First-principles data

gaseous Zr(NMe2)3(O2CH), name: tris(dimethylamido)(formato)zirconium / r2SCAN-D4//ωB97X-D3(BJ) (remark: not checked against measurements) / vertical ionization energy 7.23 eV / adiabatic ionization energy 6.59 eV
gaseous Mo(NtBu)(OH), name: (tert-butylimido)(hydroxo)molybdenum / CCSD(T)//ωB97X-D3(BJ) (remark: not checked against measurements) / vertical ionization energy 7.57 eV / adiabatic ionization energy 7.07 eV / vertical electron affinity 0.84 eV / adiabatic electron affinity 0.93 eV / anion vertical detachment energy 0.91 eV